Q: What does ωB97M-V/SMD//B3LYP-D4 with no outer waters give for [Mn(C6H4O2)(OH)(H2O)2]⁻ in aqueous solution (distorted trigonal bipyramidal, sextet, ligand bound by 2 phenolic O; ligand, in any protonation state: catecholate)?
A: The lowest Wiberg bond order from Mn to the ligand's phenolic O is 0.23, the highest Wiberg bond order from Mn to the ligand's phenolic O is 0.24, the bond order between manganese and coordinated OH⁻ from Wiberg analysis is 0.32, the smallest Mn–O(water) Wiberg bond index (WBI) is 0.11 and the maximum Mn–OH₂ Wiberg bond index is 0.13.